{"compound": "gaseous GeCl3(SMe)", "system": "name: trichloro(methanethiolato)germane", "method": "binary-encounter-Bethe (BEB) theory on G0W0 levels//ωB97X-D3(BJ)", "remark": "not checked against measurements", "electron-impact total ionization cross section (TICS) at 12 eV [Å²]": 0.387, "electron-impact total ionization cross section (TICS) at 15 eV [Å²]": 2.81, "electron-impact total ionization cross section (TICS) at 20 eV [Å²]": 7.70, "electron-impact total ionization cross section (TICS) at 30 eV [Å²]": 14.3, "electron-impact total ionization cross section (TICS) at 50 eV [Å²]": 19.2, "electron-impact total ionization cross section (TICS) at 70 eV [Å²]": 19.8}
{"compound": "gaseous RuO2Cl2", "system": "name: dichlorodioxoruthenium", "method": "binary-encounter-Bethe (BEB) theory on G0W0 levels//ωB97X-D3(BJ)", "remark": "not checked against measurements", "electron-impact total ionization cross section (TICS) at 12 eV [Å²]": 0.140, "electron-impact total ionization cross section (TICS) at 15 eV [Å²]": 1.48, "electron-impact total ionization cross section (TICS) at 20 eV [Å²]": 4.56, "electron-impact total ionization cross section (TICS) at 30 eV [Å²]": 8.97, "electron-impact total ionization cross section (TICS) at 50 eV [Å²]": 12.9, "electron-impact total ionization cross section (TICS) at 70 eV [Å²]": 13.9}
{"compound": "gaseous ScCl3(NMe3)", "system": "name: trichloro(trimethylamine)scandium", "method": "binary-encounter-Bethe (BEB) theory on G0W0 levels//ωB97X-D3(BJ)", "remark": "not checked against measurements", "electron-impact total ionization cross section (TICS) at 12 eV [Å²]": 0.425, "electron-impact total ionization cross section (TICS) at 15 eV [Å²]": 3.56, "electron-impact total ionization cross section (TICS) at 20 eV [Å²]": 9.26, "electron-impact total ionization cross section (TICS) at 30 eV [Å²]": 17.2, "electron-impact total ionization cross section (TICS) at 50 eV [Å²]": 23.5, "electron-impact total ionization cross section (TICS) at 70 eV [Å²]": 24.7}
{"compound": "gaseous MnO2F", "system": "name: fluorodioxomanganese", "method": "binary-encounter-Bethe (BEB) theory on G0W0 levels//ωB97X-D3(BJ)", "remark": "not checked against measurements; a ground state's spin is unsure", "electron-impact total ionization cross section (TICS) at 12 eV [Å²]": 0.00317, "electron-impact total ionization cross section (TICS) at 15 eV [Å²]": 0.266, "electron-impact total ionization cross section (TICS) at 20 eV [Å²]": 1.55, "electron-impact total ionization cross section (TICS) at 30 eV [Å²]": 3.67, "electron-impact total ionization cross section (TICS) at 50 eV [Å²]": 5.93, "electron-impact total ionization cross section (TICS) at 70 eV [Å²]": 6.84}
{"compound": "gaseous Nb(iPr)F4", "system": "name: tetrafluoro(isopropyl)niobium", "method": "binary-encounter-Bethe (BEB) theory on G0W0 levels//ωB97X-D3(BJ)", "remark": "not checked against measurements", "electron-impact total ionization cross section (TICS) at 12 eV [Å²]": 0.160, "electron-impact total ionization cross section (TICS) at 15 eV [Å²]": 0.817, "electron-impact total ionization cross section (TICS) at 20 eV [Å²]": 3.97, "electron-impact total ionization cross section (TICS) at 30 eV [Å²]": 9.40, "electron-impact total ionization cross section (TICS) at 50 eV [Å²]": 14.6, "electron-impact total ionization cross section (TICS) at 70 eV [Å²]": 16.4}
{"compound": "gaseous WF5(NiPr2)", "system": "name: (diisopropylamido)pentafluorotungsten", "method": "binary-encounter-Bethe (BEB) theory on G0W0 levels//ωB97X-D3(BJ)", "remark": "not checked against measurements", "electron-impact total ionization cross section (TICS) at 12 eV [Å²]": 0.177, "electron-impact total ionization cross section (TICS) at 15 eV [Å²]": 1.42, "electron-impact total ionization cross section (TICS) at 20 eV [Å²]": 6.75, "electron-impact total ionization cross section (TICS) at 30 eV [Å²]": 15.9, "electron-impact total ionization cross section (TICS) at 50 eV [Å²]": 24.6, "electron-impact total ionization cross section (TICS) at 70 eV [Å²]": 27.5}
{"compound": "gaseous ZrCl2(OH)2", "system": "name: dichlorodihydroxozirconium", "method": "binary-encounter-Bethe (BEB) theory on G0W0 levels//ωB97X-D3(BJ)", "remark": "not checked against measurements", "electron-impact total ionization cross section (TICS) at 12 eV [Å²]": 0.123, "electron-impact total ionization cross section (TICS) at 15 eV [Å²]": 2.11, "electron-impact total ionization cross section (TICS) at 20 eV [Å²]": 5.61, "electron-impact total ionization cross section (TICS) at 30 eV [Å²]": 10.3, "electron-impact total ionization cross section (TICS) at 50 eV [Å²]": 14.2, "electron-impact total ionization cross section (TICS) at 70 eV [Å²]": 15.1}
{"compound": "gaseous ZrH4", "system": "name: zirconium tetrahydride", "method": "binary-encounter-Bethe (BEB) theory on G0W0 levels//ωB97X-D3(BJ)", "remark": "not checked against measurements", "electron-impact total ionization cross section (TICS) at 12 eV [Å²]": 0.361, "electron-impact total ionization cross section (TICS) at 15 eV [Å²]": 1.91, "electron-impact total ionization cross section (TICS) at 20 eV [Å²]": 3.90, "electron-impact total ionization cross section (TICS) at 30 eV [Å²]": 5.95, "electron-impact total ionization cross section (TICS) at 50 eV [Å²]": 7.08, "electron-impact total ionization cross section (TICS) at 70 eV [Å²]": 7.11}
{"compound": "gaseous SnCl4(SMe2)", "system": "name: tetrachloro(dimethyl sulfide)tin", "method": "binary-encounter-Bethe (BEB) theory on G0W0 levels//ωB97X-D3(BJ)", "remark": "not checked against measurements", "electron-impact total ionization cross section (TICS) at 12 eV [Å²]": 0.500, "electron-impact total ionization cross section (TICS) at 15 eV [Å²]": 4.02, "electron-impact total ionization cross section (TICS) at 20 eV [Å²]": 10.7, "electron-impact total ionization cross section (TICS) at 30 eV [Å²]": 19.6, "electron-impact total ionization cross section (TICS) at 50 eV [Å²]": 26.3, "electron-impact total ionization cross section (TICS) at 70 eV [Å²]": 27.2}
{"compound": "gaseous BMe2Br", "system": "name: bromodimethylborane", "method": "binary-encounter-Bethe (BEB) theory on G0W0 levels//ωB97X-D3(BJ)", "remark": "not checked against measurements", "electron-impact total ionization cross section (TICS) at 12 eV [Å²]": 0.396, "electron-impact total ionization cross section (TICS) at 15 eV [Å²]": 1.82, "electron-impact total ionization cross section (TICS) at 20 eV [Å²]": 4.95, "electron-impact total ionization cross section (TICS) at 30 eV [Å²]": 9.10, "electron-impact total ionization cross section (TICS) at 50 eV [Å²]": 12.2, "electron-impact total ionization cross section (TICS) at 70 eV [Å²]": 12.6}
{"compound": "gaseous WO2Cl2", "system": "name: dichlorodioxotungsten", "method": "binary-encounter-Bethe (BEB) theory on Hartree-Fock orbitals with an ωB97M-V threshold", "remark": "not checked against measurements", "electron-impact total ionization cross section (TICS) at 12 eV [Å²]": 0.0135, "electron-impact total ionization cross section (TICS) at 15 eV [Å²]": 0.495, "electron-impact total ionization cross section (TICS) at 20 eV [Å²]": 2.83}
{"compound": "gaseous AlHMeCl", "system": "name: chlorohydrido(methyl)aluminium", "method": "binary-encounter-Bethe (BEB) theory on G0W0 levels//ωB97X-D3(BJ)", "remark": "not checked against measurements", "electron-impact total ionization cross section (TICS) at 12 eV [Å²]": 0.138, "electron-impact total ionization cross section (TICS) at 15 eV [Å²]": 1.41, "electron-impact total ionization cross section (TICS) at 20 eV [Å²]": 4.10, "electron-impact total ionization cross section (TICS) at 30 eV [Å²]": 7.48, "electron-impact total ionization cross section (TICS) at 50 eV [Å²]": 9.83, "electron-impact total ionization cross section (TICS) at 70 eV [Å²]": 10.1}
{"compound": "gaseous GaCl2(dmae)", "system": "name: dichloro(2-dimethylaminoethoxo)gallium", "method": "binary-encounter-Bethe (BEB) theory on G0W0 levels//ωB97X-D3(BJ)", "remark": "not checked against measurements", "electron-impact total ionization cross section (TICS) at 12 eV [Å²]": 0.590, "electron-impact total ionization cross section (TICS) at 15 eV [Å²]": 3.03, "electron-impact total ionization cross section (TICS) at 20 eV [Å²]": 8.19, "electron-impact total ionization cross section (TICS) at 30 eV [Å²]": 15.8, "electron-impact total ionization cross section (TICS) at 50 eV [Å²]": 22.4, "electron-impact total ionization cross section (TICS) at 70 eV [Å²]": 23.9}
{"compound": "gaseous WCl5(OiPr)", "system": "name: pentachloro(isopropoxo)tungsten", "method": "binary-encounter-Bethe (BEB) theory on G0W0 levels//ωB97X-D3(BJ)", "remark": "not checked against measurements", "electron-impact total ionization cross section (TICS) at 12 eV [Å²]": 0.752, "electron-impact total ionization cross section (TICS) at 15 eV [Å²]": 4.43, "electron-impact total ionization cross section (TICS) at 20 eV [Å²]": 12.2, "electron-impact total ionization cross section (TICS) at 30 eV [Å²]": 22.6, "electron-impact total ionization cross section (TICS) at 50 eV [Å²]": 30.8, "electron-impact total ionization cross section (TICS) at 70 eV [Å²]": 32.3}
{"compound": "gaseous Si(CF3)F2", "system": "name: difluoro(trifluoromethyl)silicon", "method": "binary-encounter-Bethe (BEB) theory on G0W0 levels//ωB97X-D3(BJ)", "remark": "not checked against measurements", "electron-impact total ionization cross section (TICS) at 12 eV [Å²]": 0.0803, "electron-impact total ionization cross section (TICS) at 15 eV [Å²]": 0.287, "electron-impact total ionization cross section (TICS) at 20 eV [Å²]": 1.35, "electron-impact total ionization cross section (TICS) at 30 eV [Å²]": 4.29, "electron-impact total ionization cross section (TICS) at 50 eV [Å²]": 7.57, "electron-impact total ionization cross section (TICS) at 70 eV [Å²]": 8.98}
{"compound": "gaseous GeH3(iPr)", "system": "name: isopropylgermane", "method": "binary-encounter-Bethe (BEB) theory on G0W0 levels//ωB97X-D3(BJ)", "remark": "not checked against measurements", "electron-impact total ionization cross section (TICS) at 12 eV [Å²]": 0.257, "electron-impact total ionization cross section (TICS) at 15 eV [Å²]": 1.87, "electron-impact total ionization cross section (TICS) at 20 eV [Å²]": 5.22, "electron-impact total ionization cross section (TICS) at 30 eV [Å²]": 9.90, "electron-impact total ionization cross section (TICS) at 50 eV [Å²]": 13.3, "electron-impact total ionization cross section (TICS) at 70 eV [Å²]": 13.7}
{"compound": "gaseous CH2ClCH2Cl", "system": "name: 1,2-dichloroethane", "method": "binary-encounter-Bethe (BEB) theory on G0W0 levels//ωB97X-D3(BJ)", "remark": "not checked against measurements", "electron-impact total ionization cross section (TICS) at 12 eV [Å²]": 0.145, "electron-impact total ionization cross section (TICS) at 15 eV [Å²]": 1.47, "electron-impact total ionization cross section (TICS) at 20 eV [Å²]": 4.27, "electron-impact total ionization cross section (TICS) at 30 eV [Å²]": 8.31, "electron-impact total ionization cross section (TICS) at 50 eV [Å²]": 11.6, "electron-impact total ionization cross section (TICS) at 70 eV [Å²]": 12.2}
{"compound": "gaseous SnCl3(OCH2CF3)", "system": "name: trichloro(2,2,2-trifluoroethoxo)tin", "method": "binary-encounter-Bethe (BEB) theory on G0W0 levels//ωB97X-D3(BJ)", "remark": "not checked against measurements", "electron-impact total ionization cross section (TICS) at 12 eV [Å²]": 0.0109, "electron-impact total ionization cross section (TICS) at 15 eV [Å²]": 1.69, "electron-impact total ionization cross section (TICS) at 20 eV [Å²]": 5.98, "electron-impact total ionization cross section (TICS) at 30 eV [Å²]": 12.9, "electron-impact total ionization cross section (TICS) at 50 eV [Å²]": 19.2, "electron-impact total ionization cross section (TICS) at 70 eV [Å²]": 21.0}
{"compound": "gaseous Mg(CF3)Cl", "system": "name: chloro(trifluoromethyl)magnesium", "method": "binary-encounter-Bethe (BEB) theory on G0W0 levels//ωB97X-D3(BJ)", "remark": "not checked against measurements", "electron-impact total ionization cross section (TICS) at 12 eV [Å²]": 0.0512, "electron-impact total ionization cross section (TICS) at 15 eV [Å²]": 1.04, "electron-impact total ionization cross section (TICS) at 20 eV [Å²]": 3.15, "electron-impact total ionization cross section (TICS) at 30 eV [Å²]": 6.58, "electron-impact total ionization cross section (TICS) at 50 eV [Å²]": 9.69, "electron-impact total ionization cross section (TICS) at 70 eV [Å²]": 10.6}
{"compound": "gaseous NbEtF4", "system": "name: ethyltetrafluoroniobium", "method": "binary-encounter-Bethe (BEB) theory on G0W0 levels//ωB97X-D3(BJ)", "remark": "not checked against measurements", "electron-impact total ionization cross section (TICS) at 12 eV [Å²]": 0.100, "electron-impact total ionization cross section (TICS) at 15 eV [Å²]": 0.555, "electron-impact total ionization cross section (TICS) at 20 eV [Å²]": 3.11, "electron-impact total ionization cross section (TICS) at 30 eV [Å²]": 7.63, "electron-impact total ionization cross section (TICS) at 50 eV [Å²]": 12.1, "electron-impact total ionization cross section (TICS) at 70 eV [Å²]": 13.7}
{"compound": "gaseous InOF", "system": "name: fluorooxoindium", "method": "binary-encounter-Bethe (BEB) theory on G0W0 levels//ωB97X-D3(BJ)", "remark": "not checked against measurements", "electron-impact total ionization cross section (TICS) at 12 eV [Å²]": 0.311, "electron-impact total ionization cross section (TICS) at 15 eV [Å²]": 1.00, "electron-impact total ionization cross section (TICS) at 20 eV [Å²]": 2.32, "electron-impact total ionization cross section (TICS) at 30 eV [Å²]": 4.21, "electron-impact total ionization cross section (TICS) at 50 eV [Å²]": 6.31, "electron-impact total ionization cross section (TICS) at 70 eV [Å²]": 7.07}
{"compound": "gaseous SnCl4(OMe2)", "system": "name: tetrachloro(dimethyl ether)tin", "method": "binary-encounter-Bethe (BEB) theory on G0W0 levels//ωB97X-D3(BJ)", "remark": "not checked against measurements", "electron-impact total ionization cross section (TICS) at 12 eV [Å²]": 0.193, "electron-impact total ionization cross section (TICS) at 15 eV [Å²]": 3.09, "electron-impact total ionization cross section (TICS) at 20 eV [Å²]": 8.90, "electron-impact total ionization cross section (TICS) at 30 eV [Å²]": 17.0, "electron-impact total ionization cross section (TICS) at 50 eV [Å²]": 23.5, "electron-impact total ionization cross section (TICS) at 70 eV [Å²]": 24.7}
{"compound": "gaseous SbOBr3", "system": "name: tribromooxoantimony", "method": "binary-encounter-Bethe (BEB) theory on Hartree-Fock orbitals with an ωB97M-V threshold", "remark": "not checked against measurements", "electron-impact total ionization cross section (TICS) at 12 eV [Å²]": 0.376, "electron-impact total ionization cross section (TICS) at 15 eV [Å²]": 2.32}
{"compound": "gaseous SiH3(NCO)", "system": "name: (isocyanato)silane", "method": "binary-encounter-Bethe (BEB) theory on G0W0 levels//ωB97X-D3(BJ)", "remark": "not checked against measurements", "electron-impact total ionization cross section (TICS) at 12 eV [Å²]": 0.0882, "electron-impact total ionization cross section (TICS) at 15 eV [Å²]": 0.766, "electron-impact total ionization cross section (TICS) at 20 eV [Å²]": 2.59, "electron-impact total ionization cross section (TICS) at 30 eV [Å²]": 5.50, "electron-impact total ionization cross section (TICS) at 50 eV [Å²]": 7.98, "electron-impact total ionization cross section (TICS) at 70 eV [Å²]": 8.61}
{"compound": "gaseous V(O)Me3", "system": "name: trimethyloxovanadium", "method": "binary-encounter-Bethe (BEB) theory on G0W0 levels//ωB97X-D3(BJ)", "remark": "not checked against measurements", "electron-impact total ionization cross section (TICS) at 12 eV [Å²]": 0.423, "electron-impact total ionization cross section (TICS) at 15 eV [Å²]": 1.93, "electron-impact total ionization cross section (TICS) at 20 eV [Å²]": 5.44, "electron-impact total ionization cross section (TICS) at 30 eV [Å²]": 10.3, "electron-impact total ionization cross section (TICS) at 50 eV [Å²]": 14.3, "electron-impact total ionization cross section (TICS) at 70 eV [Å²]": 15.2}
{"compound": "gaseous BH2Br", "system": "name: bromoborane", "method": "binary-encounter-Bethe (BEB) theory on G0W0 levels//ωB97X-D3(BJ)", "remark": "not checked against measurements", "electron-impact total ionization cross section (TICS) at 12 eV [Å²]": 0.180, "electron-impact total ionization cross section (TICS) at 15 eV [Å²]": 1.13, "electron-impact total ionization cross section (TICS) at 20 eV [Å²]": 2.91, "electron-impact total ionization cross section (TICS) at 30 eV [Å²]": 5.21, "electron-impact total ionization cross section (TICS) at 50 eV [Å²]": 6.77, "electron-impact total ionization cross section (TICS) at 70 eV [Å²]": 6.90}
{"compound": "gaseous YCl2(NCO)", "system": "name: dichloro(isocyanato)yttrium", "method": "binary-encounter-Bethe (BEB) theory on G0W0 levels//ωB97X-D3(BJ)", "remark": "not checked against measurements", "electron-impact total ionization cross section (TICS) at 12 eV [Å²]": 0.147, "electron-impact total ionization cross section (TICS) at 15 eV [Å²]": 2.24, "electron-impact total ionization cross section (TICS) at 20 eV [Å²]": 5.87, "electron-impact total ionization cross section (TICS) at 30 eV [Å²]": 10.7, "electron-impact total ionization cross section (TICS) at 50 eV [Å²]": 14.7, "electron-impact total ionization cross section (TICS) at 70 eV [Å²]": 15.6}